harmonic transition-state theory on rev-vdW-DF2 gives the reaction N2H4* → 2 NH2* on Ru(0001) precovered with 2.9 PF3 per nm² (1.02 nm² cell) (remark: this method missed its lab check on clean surfaces' barriers) a log10 of the forward rate constant in s⁻¹ at 200 °C of 9.2, a log10 of the forward rate constant in s⁻¹ at 300 °C of 9.9, a log10 of the forward rate constant in s⁻¹ at 400 °C of 10.4 and a common logarithm of the rate constant of the back reaction in s⁻¹ per site, at 300 °C and unit coverages of -4.2. harmonic transition-state theory on RPBE//rev-vdW-DF2 gives the reaction CH3CH2I* → C2H5* + I* on Rh(111) precovered with 1.9 acac per nm² (1.57 nm² cell, acac: acetylacetonate) (remark: the reactant is unbound in this method, so this means little) a log10 of the forward rate constant in s⁻¹ at 200 °C of 6.4, a log10 of the forward rate constant in s⁻¹ at 300 °C of 7.5 and a log10 of the forward rate constant in s⁻¹ at 400 °C of 8.4. harmonic transition-state theory on optB88-vdW//rev-vdW-DF2 predicts that the reaction CCHCHCC* → CCHCHC* + C* on Ir(100) (remark: the same calculation in rev-vdW-DF2 missed its lab check on barriers) has a log10 of the forward rate constant in s⁻¹ at 200 °C of -1.6, a log10 of the forward rate constant in s⁻¹ at 300 °C of 1.1, a log10 of the forward rate constant in s⁻¹ at 400 °C of 3.0 and a common logarithm of the rate constant of the back reaction in s⁻¹ per site, at 300 °C and unit coverages of -2.5. harmonic transition-state theory on rev-vdW-DF2 predicts that the reaction MoHCp(CO)3* → MoHCp(CO)2* + CO* on Mo(110) precovered with 11.4 H per nm² (slab area 1.75 × 10⁻¹⁴ cm² per cell) (remark: this method missed its lab check on clean surfaces' barriers; it may split as it lands; the saddle has no imaginary mode on a rigid slab; DFT didn't follow the whole path; the saddle is mainly another motion than the bond's breaking; may be too fast, as any rise to the separated fragments isn't counted) has a log10 of the forward rate constant in s⁻¹ at 200 °C of 12.3, a log10 of the forward rate constant in s⁻¹ at 300 °C of 12.4 and a log10 of the forward rate constant in s⁻¹ at 400 °C of 12.5.